Calculated properties

reaction Ir(MeCp)(chd)* → Ir(chd)* + (MeCp)* on Ir(211) precovered with 7.7 O per nm², 1.82 nm² cell, chd: 1,3-cyclohexadiene
functional: RPBE//rev-vdW-DF2
remark: an adsorbate's ring lies on the surface, and has nearly left its metal; an adsorbed state may be short-lived; the reactant is unbound in this method, so this means little
forward barrier Ea,fwd, referenced to the adsorbed reactant: 0.02 eV

thermal ALD of MoSi2 on Si-terminated hexagonal MoSi2(10-11) from Mo(C6H6)2, then SiH4, then H2, doses: 10 Pa for 2 s then 100 Pa for 10 s then 100 Pa for 10 s, with 5 s purges
functional: a mean-field microkinetic model on rev-vdW-DF2 (worse than guessing on published processes)
remark: this model missed its lab check; the model has no sink for the precursor's carbon, so any that stays limits growth; no growth of MoSi2, with solid SiC favoured; that may be false, as this functional puts deposition too far uphill; the lack of growth may be false, as a ligand can't leave in the model
net Mo GPC at 200 °C: 0.00 atoms/nm²
net Si GPC at 200 °C: 0.00 atoms/nm²

bare hexagonal-structure La2O3(0001) slab, gain peak (mostly the rock of CH3 bonded to N; the higher in wavenumber of 2 such) in the infrared difference spectrum (after less before, reacting groups only, field normal to the surface, 20 cm-1 line width) of the step SiMe3(NMe2) → SiMe3* + NMe2*, computational cell 1.2 nm² in area
functional: r²SCAN+rVV10
remark: such values missed their lab check in r2SCAN+rVV10; the product may have lower forms
harmonic vibrational frequency: 1191 cm⁻¹

AlF3, recoiling Al atom, α-AlF3 structure, bonded to 6 F, 176-atom cell at 0 K, kicked along [0.3 0.7 -1 0.59], 9° from pointing at a bonded neighbour, on a line that passes 0.3 Å from the F atom 1.8 Å ahead, one trajectory after a recoil of 67.5 eV
functional: PBEsol on r²SCAN geometries
remark: not checked against measurements
excess potential energy ΔE_pot over the pristine lattice at the trajectory's highest-energy snapshot: 44.11 eV

Y2O3 in the amorphous state, reaction Y-O + HCl → Y-Cl + H-O of one molecule with one Y-O bond, one representative 2.16 Å bond, the attacked yttrium having 5 O neighbours and the leaving O having 4 Y neighbours at 103°, 116° and 137° from the bond, before exposure to the molecule
functional: r²SCAN+rVV10
remark: a learned potential made the glass
Bader charge on Y at the site of attack: 2.16 e
Bader charge on the leaving O atom: -1.45 e

breaking of the silicon-silicon bond in SiF3-SiH(SiH3)2 (a molecular model of silicon) by the HF2⁻ ion in water, with 3 extra explicit water molecules and 1 M etchant, via an associative route
functional: B3LYP-D4/C-PCM
remark: this method missed its lab check
rise in G at 25 °C evaluated between the same two points as the ωB97M-V barrier: 67.6 kJ/mol

vacancy-compensated N-doped tetragonal HfO2 (P42/nmc), with N on 3.12% of anion sites and vacancies on 1.56% of O sites, Hf32O61N2 cell, energetically most favorable orientation of this phase when held to the polar phase's (001) plane at -2% equibiaxial strain
functional: LDA
remark: not checked against measurements; the tetragonal cell is distorted, and is tetragonal only on average
shortest edge length of the pseudo-cubic unit cell: 4.880 Å
intermediate pseudo-cubic cell parameter: 5.075 Å
longest pseudocubic lattice parameter: 5.123 Å

aqueous conversion of [Ta(C2O4)3(H2O)2]⁻ (dodecahedral, singlet, ligand bound by 6 carboxyl O) to [Ta(C2HO4)(C2O4)2(OH)(H2O)]⁻ (pentagonal bipyramidal, singlet, ligand bound by 5 carboxyl O, protonated at carboxyl O), balanced by liquid water; ligand, in any protonation state: oxalate
functional: ωB97M-V/SMD//B3LYP-D4 with no outer waters
remark: not checked against measurements
standard Gibbs free energy change at 25 °C: 8.1 kJ/mol

surface reaction Al(C2H5)Cl* → AlCl* + C2H5* over Al-terminated D0_23-ZrAl3(110)
functional: rev-vdW-DF2
Al-C bond length in the transition state (breaking bond): 2.47 Å
imaginary frequency of the transition state (magnitude, rigid slab): 47 cm⁻¹
Q_ads^TS (Bader, net): -0.80 e
zero-point vibrational energy correction to the forward reaction barrier: -0.02 eV

Si(110) with every atop Si site capped by one H atom, ordered monolayer of the alkene C6H12 (Si-H* + R-CH=CH2 → Si-CH2CH2R*, R = butyl), 2-molecule cell, 4.79 molecules/nm²
functional: optB88-vdW on rev-vdW-DF2 geometries
remark: not checked against measurements
energy of reaction per attached molecule starting from the unfunctionalised substrate and the gas (negative if downhill): -1.78 eV

interstitial-type C defect near the boundary of non-crystalline Al2O3 on non-crystalline InGaZn4O7, 5.5 Å into the amorphous Al2O3 from interface 2, bonded to 1 Al + 2 O at charge +2
functional: r2SCAN
remark: one site in one model; shallow levels aren't counted
Fermi-level-independent charge state in the band gap of amorphous InGaZn4O7: 2 e

wurtzite GaN (P63mc), interstitial Ag, charge +2, spin 1/2, about Cs symmetry, nucleus: N with 4 Ga at 1.94 to 1.95 Å, 2.76 Å from the atom with the most spin
functional: HSE06
p-orbital spin population in the atom's PAW sphere: 0.041 electrons

Ga3AlP4 (P-43m), Cu on Al's site, an ordered alloy
functional: r2SCAN
nearest-neighbor Cu-P distance (charge state +1): 2.30 Å
Δr(Cu) from the lattice site, q = +1: 0.01 Å
nearest-neighbor Cu-P distance (charge state -1): 2.29 Å
Δr(Cu) from the lattice site, q = -1: 0.02 Å
nearest-neighbor Cu-P distance (charge state -2): 2.27 Å
Δr(Cu) from the lattice site, q = -2: 0.01 Å

a-InGaO (In:Ga = 1:5), O atom (bonded to 2 In and 1 Ga; to 1 In and 2 Ga without the defect; 3.42 Å from the defect) at an O vacancy (charge 0; the missing O was bonded to 3 Ga; nearest metals Ga at 1.5 Å, Ga at 1.5 Å, Ga at 3.4 Å, Ga at 3.7 Å and Ga at 3.7 Å)
functional: LAK on r²SCAN geometries
remark: such values missed their lab check; a learned potential made the glass; includes a lasting rearrangement of the glass; the sign means little, as η is near 1
¹⁷O QCC (C_Q): -3.58 MHz

Hf1 N1 (No. 225), substrate-free layer, 0.45 nm thick, parallel to the (100) plane, number of atomic layers N = 2
functional: RPBE on rescaled r²SCAN geometries
remark: this method missed its lab check on elements' work functions
work function: 2.64 eV

decomposition of adsorbed Zn(C2H5)2 to adsorbed Zn(C2H5) and adsorbed C2H5 on Mo(110) with 10.7 preadsorbed F atoms per nm², slab area 1.12 × 10⁻¹⁴ cm² per cell
functional: harmonic transition-state theory on RPBE//rev-vdW-DF2
remark: the layer has a lower arrangement that the search missed; the layer rearranges into a higher form than its reference, and a lower one may exist; any barrier to entering the layer is left out; no saddle, as the path falls straight to the products; may be too fast, as any rise to the separated fragments isn't counted
log10 of the reactive uptake coefficient at 300 °C, excluding site blocking by the layer: -8.4

V_O + H near the GeO2/Ge(001) interface, distance from interface 1 into the amorphous GeO2: 0.4 Å
functional: HSE06
remark: one site in one model; the passivant doesn't stay bonded at the defect
net spin magnetic moment in charge state +3: 0.00 Bohr magnetons
distance from the H atom to its nearest bonded neighbor, O, in the +3 charge state: 0.981 Å
IAO partial charge on H (charge state +3): 0.40 e

Pca2_1 ZrO2 (101) slab in vacuum (8 cation layers), 3 adsorbed H2O per face in a 37 Å² cell, negative face given 1 H⁺ taken from the positive face, polar direction c
functional: r²SCAN+rVV10
remark: not checked against measurements; the bare film is only metastable; sensitive to the arrangement of H
IE shift vs. bare film (from bulk Ev, avg. of both faces): -1.20 eV

AlN(10-10), with one OH on each top Al and one H on each top N, N atom (in C6H18N3Ti; bonded to 2 C and Ti; one of 3 alike) of the adsorbed product of the step O-H* + Ti(NMe2)4 → O-Ti(NMe2)3* + HNMe2, coverage 1.08 per nm²
functional: HSE06 ΔSCF on r²SCAN+rVV10 geometries
remark: its lab check passed, but had no case like this; the surface is metastable, as it has a lower form; the product may have lower forms
N 1s core-level binding energy (CLBE, from the surface's pre-adsorption vacuum level, aligned to one measured peak): 402.91 eV
N 1s binding energy shift relative to the substrate peak: 1.01 eV

a-GaZnO (Ga:Zn = 1:5), O atom (bonded to 1 Ga and 3 Zn; 2.62 Å from the defect) at an O vacancy (charge 0; the missing O was bonded to 2 Ga and 1 Zn; nearest metals Ga at 1.3 Å, Ga at 1.5 Å, Zn at 2.6 Å, Zn at 3.1 Å and Zn at 3.1 Å)
functional: r2SCAN
remark: such values missed their lab check; a learned potential made the glass
¹⁷O QCC (C_Q): 2.87 MHz
EFG tensor asymmetry: 0.40

α-cristobalite SiO2(101) with 4.9 Q³ silanols/nm², surface O atom (bonded to H and Si, and to Ru of the adsorbate; level with the adsorbate-free surface's top heavy atom) beside the adsorbed product of the step O-Ru(C5H5)* + O3 → O-Ru(C5H5O3)* (earlier: RuCp2 binds at O-H and loses Cp as CpH), at a coverage of 0.61/nm²
functional: HSE06 ΔSCF on r²SCAN+rVV10 geometries
remark: its lab check passed, but had no case like this; the product may have lower forms
O 1s core-level binding energy (CLBE, from the surface's pre-adsorption vacuum level, aligned to one measured peak): 539.15 eV
O 1s binding energy shift relative to the substrate peak: 1.20 eV

amorphous oxide with a metal composition of In:Ga:Zn = 2:1:2, O atom (bonded to 3 In; 3.87 Å from the defect) at interstitial H (charge -1; as H on metal; nearest metals In at 1.8 Å, Zn at 1.9 Å, Ga at 2.7 Å, Zn at 2.8 Å and In at 3.6 Å)
functional: r2SCAN
remark: not checked against measurements; a learned potential made the glass; usually not the lowest form at this charge; includes a lasting rearrangement of the glass; without the cell's charged background, about 0.2 eV higher per unit of positive charge; with the core hole its sign may differ
initial-state ΔBE(O 1s) vs. the O mean in the defect-free film: -0.18 eV
change in the atom's initial-state O 1s binding energy on introducing the defect: 0.15 eV

Zr-site V in amorphous Cu50Zr50, mean value over the sites sampled
functional: r2SCAN
remark: a learned potential made the glass
Bader charge on the V atom: 0.38 e
Bader volume of V: 15.5 Å^3
V magnetic moment: 2.40 Bohr magnetons
distance from V to its nearest neighbor: 2.73 Å

α-Ga2O3 (R-3c) with Ti on 3.12% of the Ga sites (1.3×10²¹ cm⁻³), periodic array of neutral dopants, at the undoped r2SCAN lattice, site symmetry 1, no spin-orbit coupling
functional: r2SCAN
remark: the same calculation in HSE06 missed its lab check; another form is close in energy, and other methods may prefer it; dopant states pin the Fermi level, so the carrier count is an estimate
εF − εv: 3.791 eV

the reaction Si3H8* → SiH3SiH2SiH2* + H* on Si-terminated IrSi(011) (axes b < a < c) precovered with 8.9 Cl per nm², 1.57 nm² cell
functional: RPBE//rev-vdW-DF2
remark: not checked against measurements
surface reaction energy ΔE, each adsorbate in its own cell: -0.21 eV

H-covered GaN(000-1), neutral Ca atom on Ga's site, H on three top atoms in four, 1.05 nm² cell
functional: r²SCAN+rVV10
remark: this method missed its lab check; includes a rearrangement of the surface; may include the trapping of the dopant's carrier; the polar slab has an unscreened field
segregation energy to the 4th atomic layer from the 6th (negative = energetically favored): -0.31 eV

an O vacancy near the interface of SiO2 on Si(001), 5.3 Å into the amorphous SiO2 from interface 1
functional: TASK
remark: one site in one model; shallow levels aren't counted
most stable charge state over the full Si bandgap: 0.00 e

amorphous In-Ga-Zn oxide (In:Ga:Zn = 3:1:1), O atom (bonded to 2 In and 1 Ga; 3.39 Å from the defect) at interstitial H (charge +1; as a hydroxyl; nearest metals In at 2.6 Å, Ga at 2.7 Å, In at 2.7 Å, In at 2.9 Å and In at 3.0 Å)
functional: r2SCAN
remark: such values missed their lab check; a learned potential made the glass
¹⁷O QCC (C_Q): 2.33 MHz
EFG tensor asymmetry: 0.59

HF-modified monoclinic HfO2(-111) (0.8 HF/nm², starting from the bare surface), recoil ejection of HfF from the surface, outward-normal kick to the whole HfF group incl. shared ligands, 6 Hf-O and 1 F-Hf bonds to the surface, Hf 1.71 Å below the highest atom, 1.31 nm² cell, 0 K, one trajectory, 16.88 eV recoil, departing fragment = kicked atoms plus ligands that stayed on them, minus any that broke away
functional: r²SCAN molecular dynamics
remark: may be off, as the trajectory didn't conserve energy well
kinetic energy of the departing fragment along the surface normal at t = 13.3 fs: 14.89 eV
kinetic energy of the departing fragment along the surface normal at t = 26.8 fs: 11.63 eV
kinetic energy of the departing fragment along the surface normal at t = 43.3 fs: 8.37 eV
kinetic energy of the departing fragment along the surface normal at t = 62.8 fs: 5.43 eV
kinetic energy of the departing fragment along the surface normal at t = 86.8 fs: 2.89 eV
kinetic energy of the departing fragment along the surface normal at t = 119.8 fs: 1.94 eV

Ru (No. 225), relaxed [111] tensile loading at a fixed hydrostatic pressure of −2 GPa, stress and strain measured from equilibrium at that pressure
functional: r2SCAN
remark: not checked against measurements; approximate; only a few wavevectors were tested
soft-phonon-limited theoretical strength (true stress): 17.4 GPa
critical engineering tensile strain εc for the first lattice instability: 3.3 %

V_Zn in the near-interface region of an amorphous HfO2/amorphous InGaZn4O7 heterostructure, distance from interface 1 into the amorphous InGaZn4O7: 2.2 Å
functional: TASK
remark: one site in one model; one charge is only metastable; the glass itself may hold the carrier; the defect moves or rebonds away from this site; includes a wider rearrangement of the stack; the same calculation in HSE06 missed its lab check
defect level (+2/+1) above EV of a-InGaZn4O7: -0.23 eV

Si1 Ti1 (No. 62), Ar in an interstitial position, p(Ar) = 1 bar, compound formation neglected
functional: RPBE on rescaled r²SCAN geometries
remark: not checked against measurements; the small cell strains the interstitial, raising its energy
common logarithm of the equilibrium Ar-to-host atom ratio in solid solution at 100 °C: -145.6
common logarithm of the equilibrium Ar-to-host atom ratio in solid solution at 400 °C: -84.0
common logarithm of the equilibrium Ar-to-host atom ratio in solid solution at 800 °C: -55.4